Calculated properties

GaNi11Ge6O24 (P-3m1) by DFT (r2SCAN) -> bulk elastic modulus 206 GPa